breakdown of SiH₃CH₃ already adsorbed on Si/Ti-terminated Ti₅Si₃(0001) into CH₃* and SiH₃* by harmonic transition-state theory on r2SCAN+rVV10//rev-vdW-DF2 (remark: the same calculation in rev-vdW-DF2 missed its lab check on barriers; run without spin, with rev-vdW-DF2's change with spin added; the program warned about an electronic state; it probably has a faster way to split) -> lg(k_fwd/s⁻¹) at 200 °C 0.0, lg(k_fwd/s⁻¹) at 300 °C 2.3, lg(k_fwd/s⁻¹) at 400 °C 4.0, base-10 logarithm of the per-site reverse rate constant in s⁻¹ at 300 °C and unit coverages -2.7, log10 γ at 300 °C, γ = reaction probability per gas-surface collision 0.0